Computed values

DFT-r2SCAN gives the (100) surface of ScZrS [P4/nmm] (9.0 Å film) a density of states N(E) averaged over approximately E_F ± 0.2 eV of 0.863 states/eV per atom.
MS-PBEl gives Mg6PtAg2 [No. 164] a density of states N(E) averaged over approximately E_F ± 0.2 eV of 0.290 states/eV per atom.
DFT-HSE06 predicts that the (010) facet of Ta3Mo [No. 11] (9.2 Å film) has a density of states N(E) averaged over approximately E_F ± 0.2 eV of 0.722 states/eV per atom.
DFT-PBEsol gives Sc4NS [No. 12] a density of states N(E) averaged over approximately E_F ± 0.2 eV of 0.579 states/eV per atom, a Voigt–Reuss–Hill shear modulus of 44.73 GPa, a polycrystalline Young's modulus (Hill) of 113.7 GPa, a VRH Poisson's ratio of 0.271, a longitudinal sound velocity v_l (polycrystalline) of 6.371 km s⁻¹ and an aggregate shear-wave velocity V_S of 3.573 km s⁻¹.
r2SCAN+rVV10 gives the (110) facet of TaNi5 [No. 12] (12.8 Å film) a density of states N(E) averaged over approximately E_F ± 0.2 eV of 0.835 states/eV per atom.
DFT-PBEsol predicts that the (101) facet of Mg4ZnIn5 [No. 123] (6.3 Å film) (remark: doubtful) has a density of states N(E) averaged over approximately E_F ± 0.2 eV of 0.362 states/eV per atom.
DFT (LDA) predicts that a film with its surfaces parallel to the (110) planes of TiW2Mn (about 9 Å thick, with Hf for the outermost Ti) has a density of states N(E) averaged over approximately E_F ± 0.2 eV of 1.071 states/eV per atom, a spin polarization near the Fermi level of -0.31 % and a largest local spin magnetic moment μ_spin of 0.513 Bohr magnetons.
r2SCAN+D3(BJ) predicts that the (10-11) facet of PtCu6 [No. 166] (3.5 Å film) (remark: doubtful) has a density of states N(E) averaged over approximately E_F ± 0.2 eV of 0.245 states/eV per atom.